Zr2HfO6 (zirconium hafnium oxide) (P-3m1) was studied in MACE-MPA-0 (machine-learned potential) (remark: without LO-TO splitting), where its highest optical phonon frequency at Γ equals 630 1/cm.

L10 VIr (P4/mmm) (+1.5% biaxial strain in the (001) plane, other dimensions held) was studied in PBEsol (remark: without LO-TO splitting), where its highest optical phonon frequency at Γ equals 228 1/cm.

Ti6GaAs (titanium gallium arsenide) (P-6m2) was studied in SevenNet-l3i5 (machine-learned potential) (remark: without LO-TO splitting), where its highest optical phonon frequency at Γ equals 270 1/cm.

Tl3BiF6 (thallium bismuth fluoride) (Fm-3m) was studied in SevenNet-l3i5 (machine-learned potential) (remark: without LO-TO splitting), where its highest optical phonon frequency at Γ equals 409 1/cm.

CuCo2O2S2 (Imma) was studied in SevenNet-0 (machine-learned potential) (remark: doubtful: it relaxed to a cell whose proportions differ from the given one's by over 8%; without LO-TO splitting), where its highest optical phonon frequency at Γ equals 719 1/cm.

Within MACE-MPA-0 (machine-learned potential), a nanosheet of ordered W0.5Mo0.5Se2 (remark: without LO-TO splitting) is found to have a highest optical phonon frequency at Γ of 317 1/cm.

B2 ScRu (Pm-3m) (at p = 4 GPa) was studied in MACE-MPA-0 (machine-learned potential) (remark: without LO-TO splitting), where its highest optical phonon frequency at Γ equals 175 1/cm.

Co2Ni3Cu2 (Cm) was studied in EAM (force field) (remark: without LO-TO splitting), where its highest optical phonon frequency at Γ equals 306 1/cm.

Within PBEsol, SrBaHfSnO6 (P4/mmm) (remark: without LO-TO splitting) is found to have a highest optical phonon frequency at Γ of 788 1/cm.

Within GFN1-xTB (tight binding), a nanosheet of lead selenide (remark: without LO-TO splitting) is found to have a highest optical phonon frequency at Γ of 200 1/cm.

intermetallic CoAlCu2 (P4mm) was studied in EAM (force field) (remark: doubtful: it relaxed to a cell whose proportions differ from the given one's by over 8%; without LO-TO splitting), where its highest optical phonon frequency at Γ equals 284 1/cm.

La2Lu2N3F3 (Pm) was studied in SevenNet-l3i5+D3(BJ) (machine-learned potential) (remark: without LO-TO splitting), where its highest optical phonon frequency at Γ equals 619 1/cm.

Within MACE-MPA-0 (machine-learned potential), InGaPAs (P3m1) (remark: without LO-TO splitting) is found to have a highest optical phonon frequency at Γ of 299 1/cm.

Within RPBE, CsCl-type CaCd (remark: without LO-TO splitting) is found to have a highest optical phonon frequency at Γ of 131 1/cm.

Cd6SSe4Te (P3m1) was studied in PBE (remark: without LO-TO splitting), where its highest optical phonon frequency at Γ equals 259 1/cm.

Within RPBE, intermetallic Ti4IrCu3 (P4/mmm) (remark: without LO-TO splitting) is found to have a highest optical phonon frequency at Γ of 275 1/cm.